Cu2ZnGeTe4 in I-42m, electrons / r²SCAN with spin–orbit coupling (remark: The undoped crystal's own electrons and holes change the coefficient by 10 μV/K or more up to 10²⁰ per cm³ at 300 K, up to 10²⁰ at 600 K and up to 10²⁰ at 900 K, and the second set's often at heavier doping and lower temperature too. Those values hang on the overlap, and on giving electrons and holes the same relaxation time. r2SCAN can close a real gap. HSE06 gives these bands a gap of 0.22 eV) / Seebeck coefficient at 900 K (doping 1e+18 per cm³) -3 μV/K / Seebeck coefficient at 900 K (doping 1e+19 per cm³) -7 μV/K / Seebeck coefficient at 900 K (doping 1e+20 per cm³) -39 μV/K / Seebeck coefficient at 900 K (doping 1e+21 per cm³) -70 μV/K
hexagonal lanthana in P$\bar{3}$m1 / r²SCAN / computed band gap 4.2 eV [experiment: band gap 5.5 eV]